DFT results

PBEsol on HSE06 geometries gives the Al-Cl pair (AlSi–ClC) in 4H-SiC (4H polytype, charge -1, spin 1/2, on the hexagonal site of C and the quasi-cubic site of Si, about C1 symmetry, nucleus: C with 4 Si at 1.84 to 1.90 Å, 1.84 Å from the atom with the most spin) a ¹³C Fermi contact term a of 34.4 MHz, a b(¹³C) (where A∥ = a + 2b) of 1.63 MHz and a net unpaired spin inside the atomic Voronoi polyhedron of 0.031 electrons.

r2SCAN on HSE06 geometries gives substitutional Nb (NbC) in diamond (C) (charge -1, spin 1, about Td symmetry, nucleus: C with 4 C at 1.53 to 1.55 Å, 4.38 Å from the atom with the most spin, mean of 12 alike) (remark: in a test radical the isotropic part was over 25% off the all-electron value) a ¹³C Fermi contact term a of 2.59 MHz and a b(¹³C) (where A∥ = a + 2b) of 0.22 MHz.